DFT results

(013) orthorhombic MnNiSi surface
functional: r²SCAN
specific surface energy: 2.05 J m⁻²

zirconium sulfide (Zr2S) (Pnma, No. 62), (410) surface
functional: r2SCAN+rVV10
specific surface energy: 1.83 J m⁻²

sodium copper zirconium oxide (NaCu3Zr2O6) (P63/mcm, No. 193), (21-30) surface
functional: r²SCAN
remark: may be polar
specific surface energy: 1.04 J m⁻²

Cs2PbSe2 (P21/c), (111) surface
functional: r2SCAN+rVV10
remark: perhaps lowered by a distortion
specific surface energy: 0.24 J m⁻²

SnSi9 (P2/c), (11-3) surface
functional: r²SCAN
specific surface energy: 1.42 J m⁻²

zirconium nickel silicide (Zr3Ni6Si2) (Im-3m, No. 229), (100) surface
functional: r²SCAN
specific surface energy: 2.29 J m⁻²

mercury zinc beryllium telluride (HgZn2Be3Te6) (Pmc21, No. 26), (100) surface
functional: r²SCAN
specific surface energy: 0.25 J m⁻²

(110) monoclinic Cu2S3Sn surface
functional: r²SCAN
specific surface energy: 0.41 J m⁻²

strontium platinum oxide (SrPtO3) (Pnma, No. 62), (010) surface
functional: r²SCAN
remark: may be polar
specific surface energy: 1.40 J m⁻²

(20-1) B2CdIr5MgNi surface (P2/m, No. 10)
functional: r²SCAN
specific surface energy: 2.05 J m⁻²

La2Zn2O2Te2Se (I-4m2), (001) surface, another cut
functional: r²SCAN
remark: may be polar
specific surface energy: 1.48 J m⁻²

Ti9Ga4B12 (P-6m2), (0001) surface
functional: r²SCAN
specific surface energy: 0.90 J m⁻²

CaYGa4 (P6/mmm), (10-13) surface
functional: r²SCAN
specific surface energy: 1.06 J m⁻²

molybdenum nitride (Mo2N3) (P63/mcm, No. 193), (10-10) surface
functional: r²SCAN
specific surface energy: 1.92 J m⁻²

Mg-Be-Ga compound Mg3BeGa5 (P-62m, No. 189), (10-10) surface
functional: r²SCAN
specific surface energy: 0.83 J m⁻²

Ti8Ta4Sn5C8 (P-6m2), (0001) surface
functional: r²SCAN
specific surface energy: 0.57 J m⁻²